{"compound": "Si(001)-(2×1) with all other surface sites capped by H", "system": "reaction SiH2Cl2(g) → SiH2Cl* + Cl* (dissociative adsorption; SiH2Cl goes to the Ge atom and Cl to the Si atom) at the two atoms of one dimer (bare Si and bare Ge), 2.36 nm² surface cell", "method": "r2SCAN+rVV10", "zero-point correction to the activation barrier (from the adsorbed state) [eV]": -0.01, "zero-point correction to the transition-state energy (relative to the separated reactants) [eV]": 0.00, "zero-point correction to the adsorption energy before reaction [eV]": 0.01, "zero-point correction to the reaction energy (from the separated reactants to the product) [eV]": 0.02}
{"compound": "Si(100)-(2×1), with one H on each dimer atom", "system": "reaction Si-H* + ZrCl4 → Si-Cl* + ZrHCl3 (ligand's swap with surface hydrogen), 1.18 nm² cell", "method": "r2SCAN+rVV10", "zero-point correction to the activation barrier (from the adsorbed state) [eV]": -0.02, "zero-point correction to the transition-state energy (relative to the separated reactants) [eV]": -0.01, "zero-point correction to the adsorption energy before reaction [eV]": 0.01, "zero-point correction to the reaction energy (from the separated reactants to the separated products) [eV]": -0.05}
{"compound": "NH2/NH-terminated β-Si3N4(0001) (6.0 NH2 nm⁻², 6.0 NH nm⁻²)", "system": "reaction N-AlMe(OiPr)* + NH3 → N-Al(NH2)(OiPr)* + CH4 (co-reactant's ligand exchange; following N-H* + AlMe2(OiPr) → N-AlMe(OiPr)* + CH4; the grafted Al is bonded to one N and two NH2 of the surface), 1.50 nm² surface cell", "method": "r2SCAN+rVV10", "zero-point correction to the activation barrier (from the adsorbed state) [eV]": -0.13, "zero-point correction to the transition-state energy (relative to the separated reactants) [eV]": -0.06, "zero-point correction to the adsorption energy before reaction [eV]": 0.07, "zero-point correction to the reaction energy (from the separated reactants to the separated products) [eV]": 0.00}
{"compound": "clean Ge(001)-2x1 with its in-plane lattice constant changed by −1.5%", "system": "reaction SiH2Cl2(g) → SiHCl2* + H* (dissociative adsorption) at the two atoms of one dimer (bare Ge and bare Ge), 2.48 nm² surface cell", "method": "r2SCAN+rVV10", "zero-point correction to the activation barrier (from the adsorbed state) [eV]": -0.06, "zero-point correction to the transition-state energy (relative to the separated reactants) [eV]": -0.04, "zero-point correction to the adsorption energy before reaction [eV]": 0.01, "zero-point correction to the reaction energy (from the separated reactants to the product) [eV]": 0.00}
{"compound": "OH-terminated SiO2(101) (α-cristobalite, single silanols, 4.9 OH nm⁻²)", "system": "etch step (*O)Si(OH)3 + H2O(g) → *OH + Si(OH)4(g) (H2O breaking the last Si-O back bond, with a neighbouring group of the surface as the proton's relay; once the site has reacted with 2 H2O), 1.63 nm² surface cell", "method": "r2SCAN+rVV10", "zero-point correction to the activation barrier (from the adsorbed state) [eV]": -0.08, "zero-point correction to the transition-state energy (relative to the separated reactants) [eV]": 0.04, "zero-point correction to the adsorption energy before reaction [eV]": 0.12, "zero-point correction to the reaction energy (from the separated reactants to the separated products) [eV]": -0.03}
{"compound": "clean Ir(111) slab", "system": "etch step HF(g) → F (on 1 Ir) + H (on 1 Ir) (HF breaking its H-F bond), 1.02 nm² surface cell", "method": "r2SCAN+rVV10", "zero-point correction to the activation barrier (from the adsorbed state) [eV]": -0.13, "zero-point correction to the transition-state energy (relative to the separated reactants) [eV]": -0.10, "zero-point correction to the adsorption energy before reaction [eV]": 0.02, "zero-point correction to the reaction energy (from the separated reactants to the product) [eV]": -0.02}
{"compound": "clean Si(001)-2×1, with one Sb atom just under the site", "system": "reaction BH3(g) → BH2* + H* (dissociative adsorption) at the two atoms of one dimer (bare Si and bare Si), 2.36 nm² cell", "method": "r2SCAN+rVV10", "zero-point correction to the activation barrier (from the adsorbed state) [eV]": -0.05, "zero-point correction to the transition-state energy (relative to the separated reactants) [eV]": 0.06, "zero-point correction to the adsorption energy before reaction [eV]": 0.11, "zero-point correction to the reaction energy (from the separated reactants to the product) [eV]": 0.07}
{"compound": "fluorinated monoclinic ZrO2(-111), with 18.0 F per nm²", "system": "ligand transfer F* + GaCl3 → Cl* + GaFCl2, which hands Cl to a top Zr atom (originally bonded to 5 F and 3 O), 1.33 nm² cell", "method": "r2SCAN+rVV10", "remark": "other bonds change too; the starting site has a lower form; the surface is metastable, as it has a lower form", "zero-point correction to the activation barrier (from the adsorbed state) [eV]": -0.01, "zero-point correction to the transition-state energy (relative to the separated reactants) [eV]": 0.01, "zero-point correction to the reaction energy (from the separated reactants to the separated products) [eV]": -0.01}